| Crystal | Symmetry | System | Functional | Result |
|---|---|---|---|---|
| Hf₅MoCo₄ | P4/mmm | - | SevenNet-l3i5 (machine-learned potential) | elastic constant C44 15.95 GPa; Poisson's ratio (Hill average) 0.429; longitudinal speed of sound in a polycrystal 3.957 km/s; transverse speed of sound in a polycrystal 1.398 km/s; elastic Debye temperature 186.6 K |
| CaMgHg2Zn3S7 | Cm | at 0.5 GPa | DFT-HSE06 | lattice constant a 29.20 Å; lattice constant b 4.016 Å; lattice constant c 5.631 Å; density 4.540 g/cm³; mean distance to the nearest neighbour 2.404 Å; shortest distance from S to its first shell of neighbours 2.324 Å |
| MgCd₅Se₆ | C222 | - | DFT (LDA) | mean electron effective mass 0.07 m_e |
| Cu2MoSe4 | I-42m | - | DFT (LDA) | theoretical smallest direct gap 0.997 eV |
| A15 Cr₃Ru | Pm3̄n | - | HSEsol | bulk modulus 318 GPa |
| Au₃Mg | I4/mmm | under uniaxial strain of +1% in the [001] direction | DFT-HSE06 | theoretical band gap 0.00 eV |
| AlCo₂ | Fd3̄m | - | DFT-r2SCAN | density 6.597 g/cm³; mean distance to the nearest neighbour 2.480 Å; lattice constant a 6.632 Å; mean distance from the Al site to its 16 nearest neighbours 2.780 Å |
| AuCu₂GaTe₄ | Pmm2 | - | r2SCAN+SOC | theoretical band gap 0.00 eV |